formula & symmetry & case & functional & remark & calculated band gap [eV] & lab value \\
\hline
barium tin oxide Ba2SnO4 & I4/mmm, tetragonal & - & HSE06@PBE & - & 3.97 & - \\
SrIn2 & P63/mmc & +2% uniaxial strain along [1-100], other dimensions held & PBE & - & 0.00 & - \\
Ta2TiCN2 & Pm, monoclinic & - & LDA & - & 0.00 & - \\
Ni-Cu compound Ni2Cu5 & C2/m, monoclinic & -3% (001) biaxial strain, out-of-plane dimension fixed & PBEsol & - & 0.00 & - \\
SiPCl & Ima2, orthorhombic & - & LDA & - & 1.30 & - \\
ordered In0.75Ga0.25Te0.25Se0.75 & P3m1, trigonal & -2.4% equibiaxial strain in (0001) & PBE+rVV10L & doubtful: the gap is so narrow that the bands may be crossed or inverted & 0.05 & - \\
Li-Cd-Sn-Pb compound Li2CdSnPb2 & R3m, rhombohedral & - & PBE & - & 0.00 & - \\
ordered Ta1.5Nb0.5O5 & Pm, monoclinic & -2.4% equibiaxial strain in (010) & PBE & - & 1.75 & - \\
pyrophanite (MnTiO3) & R-3 & - & HSE03 & - & 3.10 & - \\
RhCuAl4 & P4/mmm & at 2.5 GPa & PW91 & - & 0.00 & - \\
zirconium cobalt germanide ZrCo6Ge6 & P6/mmm, hexagonal & shear strain of +2.25% between the [0001] and [1-100] directions & PBE & - & 0.00 & - \\
manganese telluride MnTe & P63/mmc, hexagonal & at p = 4 GPa & HSEsol & - & 0.00 & MnTe (NiAs type, P63/mmc) at ambient pressure: band gap = 1.3 eV \\